Formula; Symmetry; Case; Method; Result; measured
GaAlAs2; Pmn21; -; MACE-MPA-0+D3(BJ) (machine-learned potential); volume 22.8 Å³/atom; -
CuCoSi4; #166; biaxial ε∥ = +4.5% in (0001) ∥ {111}_cubic; PBE; density of states within about 0.4 eV of the Fermi level 0.335 states/eV per atom; -
MgLaSi; #109; (110) surface plane, 7.7 Å thick layer; PBEsol; density of states within about 0.2 eV of the Fermi level 0.665 states/eV per atom; -
SnO; #31; isolated sheet, 3 ML; optB88-vdW; ionization energy 5.10 eV; SnO (P4/nmm): ionisation energy 4.65 eV (film, p-type, measured in air, photoelectron spectroscopy in air)
Ti3F6Br4Cl2; #12; -; r2SCAN+D3(BJ)-ATM; volume 23.9 Å³/atom; -
V3TiO8; #65; Cl-for-O substitution (site 1 of 3), on 1 of 16 sublattice sites; HSE06; "net spin moment of the cell 7 μB; largest spin moment on one atom 1.079 μB"; -
Cd2SnGeO6; R3; -; MACE-MPA-0 (machine-learned potential); volume 11.8 Å³/atom; -
HgZn3S4; Cm; (010) surface, 3.9 Å film; PET-OMat-S (machine-learned potential); surface energy 0.21 J/m2; -